Q: What does DFT-PBEsol give for AuAgS4 (P2/c)?
A: The B0 is 46 GPa.

Q: What does DFT-PBEsol give for HfNi6Ge (P-6m2)?
A: The B0 is 205 GPa.

Task: estimate the DFT-PBEsol result for Ta5MoCN5 (P3m1).
Answer: B0 353 GPa

Task: estimate the DFT-HSE06 result for YVN2 (P63/mmc).
Answer: B0 239 GPa

Q: What does PET-MAD-S 1.6 (machine-learned potential) give for Cd2PtAg (P4/mmm)?
A: The B0 is 92 GPa.

Q: What does PET-OMat-S (machine-learned potential) give for CaNiSiGe2 (I4mm)?
A: The B0 is 84 GPa.

Task: estimate the DFT-PBEsol result for ZnHfN2 (I-42d).
Answer: B0 153 GPa

Task: estimate the DFT-PBEsol result for La2Zr3Zn2 (R3m).
Answer: B0 66 GPa

Q: What does DFT-PBEsol give for Sc2In2YN5 (R-3m)?
A: The B0 is 189 GPa.

Task: estimate the DFT-PBEsol result for CaIr2C2 (Fddd).
Answer: B0 206 GPa

Task: estimate the vdW-DF2 result for KBeAs (P-6m2).
Answer: B0 38 GPa

Q: What does DFT-PBEsol give for Ir3PtCu4 (P4/mmm)?
A: The B0 is 253 GPa.